DFT results

Q: What does r2SCAN ΔSCF on HSE06 geometries give for a Ge atom (bonded to 1 O at 1.77 Å and 3 Ge at 2.42 to 2.46 Å; 1.6 Å into the Ge from the interface) in a stack of GeO$_{2}$-covered Ge(001) (model #2) (remark: atoms' shifts narrowly missed their lab check; one small model of the interface)?
A: The core-level shift (CLS) of Ge 2p from its mean binding energy at interior sites of the germanium layer is 0.57 eV.